Computed values

AlCuIrMg (F4̄3m, #216) | DFT (r2SCAN) | 5d-projected electron count per Ir site in the occupied bands: 8.5 | centre of gravity of the occupied Ir 5d states with respect to the Fermi energy: -2.97 eV | 3d-projected electron count per Cu site in the occupied bands: 9.8 | centre of gravity of the occupied Cu 3d states with respect to the Fermi energy: -3.58 eV | 3p-projected electron count per Al site in the occupied bands: 2.7 | centre of gravity of the occupied Al 3p states with respect to the Fermi energy: -4.11 eV
LuNi2SiH (Cmcm) | DFT (r2SCAN) | 3p-projected electron count per Si site in the occupied bands: 3.2 | centre of gravity of the occupied Si 3p states with respect to the Fermi energy: -3.98 eV | 1s-projected electron count per H site in the occupied bands: 1.2 | centre of gravity of the occupied H 1s states with respect to the Fermi energy: -6.81 eV
Ba₂BiO₅Sc (Cmc2₁, #36) | DFT (r2SCAN) | 5p-projected electron count per Ba site in the occupied bands: 5.9 | VBM-referenced center of mass of the occupied Ba 5p partial DOS: -11.16 eV | 6s-projected electron count per Bi site in the occupied bands: 1.7 | VBM-referenced center of mass of the occupied Bi 6s partial DOS: -8.61 eV | 6p-projected electron count per Bi site in the occupied bands: 1.5 | VBM-referenced center of mass of the occupied Bi 6p partial DOS: -3.55 eV
GaIrNi₃ (P2₁/c, #14) | DFT (r2SCAN) | 4p-projected electron count per Ga site in the occupied bands: 2.5 | centre of gravity of the occupied Ga 4p states with respect to the Fermi energy: -4.59 eV
CrGe₃Pt₄Sr₂ (P4̄m2, #115) | DFT (r2SCAN) | 4p-projected electron count per Ge site in the occupied bands: 3.1 | centre of gravity of the occupied Ge 4p states with respect to the Fermi energy: -3.65 eV
MnGaIrO6 (C2/c) | r2SCAN+U | 5d-projected electron count per Ir site in the occupied bands: 6.1 | VBM-referenced center of mass of the occupied Ir 5d partial DOS: -4.83 eV | 2p-projected electron count per O site in the occupied bands: 4.9 | VBM-referenced center of mass of the occupied O 2p partial DOS: -3.70 eV
EuPb₂Pd (Cmcm, #63) | DFT (r2SCAN) | 5d-projected electron count per Eu site in the occupied bands: 1.5 | centre of gravity of the occupied Eu 5d states with respect to the Fermi energy: -3.14 eV | 4f-projected electron count per Eu site in the occupied bands: 6.9 | centre of gravity of the occupied Eu 4f states with respect to the Fermi energy: -0.36 eV | 4d-projected electron count per Pd site in the occupied bands: 9.3 | centre of gravity of the occupied Pd 4d states with respect to the Fermi energy: -3.07 eV
C₁₄H₂₂O₈P₂S₂ (P1̄, #2) | r2SCAN+rVV10 | 2p-projected electron count per O site in the occupied bands: 5.0 | VBM-referenced center of mass of the occupied O 2p partial DOS: -3.73 eV | 3p-projected electron count per S site in the occupied bands: 2.7 | VBM-referenced center of mass of the occupied S 3p partial DOS: -4.46 eV
CaCd₄ (Immm, #71) | DFT (r2SCAN) | 4d-projected electron count per Cd site in the occupied bands: 10 | centre of gravity of the occupied Cd 4d states with respect to the Fermi energy: -9.18 eV
BiFe₄Sb₁₂ (Im3̄, #204) | DFT (r2SCAN) | 3d-projected electron count per Fe site in the occupied bands: 6.9 | centre of gravity of the occupied Fe 3d states with respect to the Fermi energy: -2.11 eV | 6s-projected electron count per Bi site in the occupied bands: 1.9 | centre of gravity of the occupied Bi 6s states with respect to the Fermi energy: -11.06 eV | 6p-projected electron count per Bi site in the occupied bands: 2.8 | centre of gravity of the occupied Bi 6p states with respect to the Fermi energy: -2.95 eV
SrBiO2F (P21/m) | DFT (r2SCAN) | 2p-projected electron count per F site in the occupied bands: 5.8 | VBM-referenced center of mass of the occupied F 2p partial DOS: -3.12 eV
Ag₂LaMg₁₀ (Fmmm, #69) | DFT (r2SCAN) | 5d-projected electron count per La site in the occupied bands: 3.2 | centre of gravity of the occupied La 5d states with respect to the Fermi energy: -1.14 eV | 4f-projected electron count per La site in the occupied bands: 0.1 | centre of gravity of the occupied La 4f states with respect to the Fermi energy: -0.88 eV | 4d-projected electron count per Ag site in the occupied bands: 9.9 | centre of gravity of the occupied Ag 4d states with respect to the Fermi energy: -5.18 eV
Br₅KSn₂ (I4/mcm, #140) | r2SCAN+rVV10 | 3p-projected electron count per K site in the occupied bands: 6.0 | VBM-referenced center of mass of the occupied K 3p partial DOS: -12.62 eV | 5s-projected electron count per Sn site in the occupied bands: 1.9 | VBM-referenced center of mass of the occupied Sn 5s partial DOS: -4.82 eV | 5p-projected electron count per Sn site in the occupied bands: 1.5 | 4p-projected electron count per Br site in the occupied bands: 5.4
AuBr₂Cl₄Cs₂Cu (I4/mmm, #139) | r2SCAN+rVV10 | 4p-projected electron count per Br site in the occupied bands: 5.6 | VBM-referenced center of mass of the occupied Br 4p partial DOS: -2.18 eV | 3p-projected electron count per Cl site in the occupied bands: 5.5 | VBM-referenced center of mass of the occupied Cl 3p partial DOS: -2.96 eV
Sc2RhSi2 (C2/m) | DFT (r2SCAN) | 3d-projected electron count per Sc site in the occupied bands: 1.9 | centre of gravity of the occupied Sc 3d states with respect to the Fermi energy: -2.06 eV | 4d-projected electron count per Rh site in the occupied bands: 8.4 | centre of gravity of the occupied Rh 4d states with respect to the Fermi energy: -3.28 eV | 3p-projected electron count per Si site in the occupied bands: 3.1 | centre of gravity of the occupied Si 3p states with respect to the Fermi energy: -3.32 eV
MnPdRuO6 (C2/c) | r2SCAN+U | 3d-projected electron count per Mn site in the occupied bands: 4.9 | VBM-referenced center of mass of the occupied Mn 3d partial DOS: -3.90 eV | 4d-projected electron count per Pd site in the occupied bands: 7.8 | VBM-referenced center of mass of the occupied Pd 4d partial DOS: -4.38 eV | 4d-projected electron count per Ru site in the occupied bands: 5.6 | VBM-referenced center of mass of the occupied Ru 4d partial DOS: -4.25 eV
CoCuRhV (F4̄3m, #216) | DFT (r2SCAN) | 3d-projected electron count per Cu site in the occupied bands: 9.7 | centre of gravity of the occupied Cu 3d states with respect to the Fermi energy: -2.83 eV
AuIr₂La₆Rh (R3, #146) | DFT (r2SCAN) | 5d-projected electron count per La site in the occupied bands: 2.0 | centre of gravity of the occupied La 5d states with respect to the Fermi energy: -2.20 eV | 4f-projected electron count per La site in the occupied bands: 0.2 | centre of gravity of the occupied La 4f states with respect to the Fermi energy: -2.20 eV | 4d-projected electron count per Rh site in the occupied bands: 8.3 | centre of gravity of the occupied Rh 4d states with respect to the Fermi energy: -2.66 eV
Ga₄Ir₂RhSr (R3̄m, #166) | DFT (r2SCAN) | 4d-projected electron count per Rh site in the occupied bands: 8.4 | centre of gravity of the occupied Rh 4d states with respect to the Fermi energy: -3.06 eV | 5d-projected electron count per Ir site in the occupied bands: 8.1 | centre of gravity of the occupied Ir 5d states with respect to the Fermi energy: -2.87 eV | 4s-projected electron count per Ga site in the occupied bands: 1.1 | centre of gravity of the occupied Ga 4s states with respect to the Fermi energy: -7.12 eV
RuSe (P4/nmm, #129) | r2SCAN+rVV10 | 4d-projected electron count per Ru site in the occupied bands: 7.3 | centre of gravity of the occupied Ru 4d states with respect to the Fermi energy: -2.58 eV | 4p-projected electron count per Se site in the occupied bands: 4.1 | centre of gravity of the occupied Se 4p states with respect to the Fermi energy: -4.91 eV
C16H24Cl4CuN2 (C2) | r2SCAN+rVV10 | 2p-projected electron count per C site in the occupied bands: 2.9 | VBM-referenced center of mass of the occupied C 2p partial DOS: -4.77 eV | 3p-projected electron count per Cl site in the occupied bands: 5.6 | VBM-referenced center of mass of the occupied Cl 3p partial DOS: -1.79 eV
Ba2TiS4 (P21/m) | r2SCAN+rVV10 | 5p-projected electron count per Ba site in the occupied bands: 6.0 | VBM-referenced center of mass of the occupied Ba 5p partial DOS: -11.80 eV | 3d-projected electron count per Ti site in the occupied bands: 2.7 | 3p-projected electron count per S site in the occupied bands: 5.0 | VBM-referenced center of mass of the occupied S 3p partial DOS: -1.44 eV
CsPt₂Se₃ (R3̄m, #166) | r2SCAN+rVV10 | 5p-projected electron count per Cs site in the occupied bands: 6.0 | VBM-referenced center of mass of the occupied Cs 5p partial DOS: -8.43 eV | 5d-projected electron count per Pt site in the occupied bands: 8.7 | VBM-referenced center of mass of the occupied Pt 5d partial DOS: -2.51 eV | 4p-projected electron count per Se site in the occupied bands: 4.5 | VBM-referenced center of mass of the occupied Se 4p partial DOS: -2.99 eV
Ba11Sr3 (Immm) | DFT (r2SCAN) | 5p-projected electron count per Ba site in the occupied bands: 6.0 | centre of gravity of the occupied Ba 5p states with respect to the Fermi energy: -14.74 eV